CaNi4Si4Y (#123) by r²SCAN => heat of formation -0.76 eV atom⁻¹
Mg3Se2Te (#164) by r²SCAN => heat of formation -1.27 eV atom⁻¹
Be2HgTe4Zn (#82) by r²SCAN => mass density 6.15 g/cm3, formation energy with respect to competing phases 19 meV per atom, cohesive energy per atom 2.73 eV atom⁻¹
Al3CuN5P (#20) by r²SCAN => mass density 4.06 g/cm3, formation energy with respect to competing phases 24 meV per atom, cohesive energy per atom 5.30 eV atom⁻¹
Os10Sc5Ta3Zr2 (#12), (101) slab by r²SCAN => vacuum work function 3.83 eV
Al2Cu3Zn (#164) by r²SCAN => mass density 6.76 g/cm3, formation energy with respect to competing phases 21 meV per atom, cohesive energy per atom 3.58 eV atom⁻¹, electronic density of states at the Fermi level N(EF) 0.15 per eV per atom
Au2Cu6Pd4Y (#71), (001) slab by RPBE => RPBE-calculated oxygen adsorption energy ΔE_O* 0.70 eV, *CO adsorption energy ΔE from RPBE -0.91 eV, RPBE-calculated ΔE_ads(O) − ΔE_ads(CO) 1.61 eV
Al6CsKMg8N16Si2Sr2 (#10), (102) slab by r²SCAN => γ_surf 1.20 J/m²